KRb5Au2Br4 (C2/m); r2SCAN meta-GGA; enthalpy of formation: -1.47 eV per atom
K2TeBrCl5 (I4mm), -1.2% uniaxial strain along [100]; DFT (PBEsol); strain-induced change in total energy: 0.479 meV atom⁻¹; uniaxial normal stress (compression negative): -0.247 GPa
Sr2BaPBi (P4/mmm); AM05; cell volume per atom: 39.7 Å^3/atom
orthorhombic Sr4Hg3Ga (#25); rVV10; density of states N(E) averaged over approximately EF ± 0.2 eV: 0.940 states/eV per atom
AgAuCdSiSe4 (I-4); DFT (PBEsol); calculated density: 6.340 g/cm3; ⟨dNN⟩: 2.424 angstrom; a-axis lattice constant: 5.836 angstrom; lattice constant c: 11.71 angstrom; mean distance between the gold site and the 4 closest atoms: 2.571 angstrom
monoclinic Al3TeSe2 (#12); DFT-LDA (remark: doubtful: it includes the strain energy of another functional's geometry); enthalpy of formation: -0.56 eV per atom
orthorhombic SrPdNiGa5 (#44); r2SCAN meta-GGA (remark: doubtful: it includes the strain energy of another functional's geometry); enthalpy of formation: -0.51 eV per atom
tetragonal SrZrN2 (#122); DFT (PBEsol); conduction-band effective mass: 0.55 m_e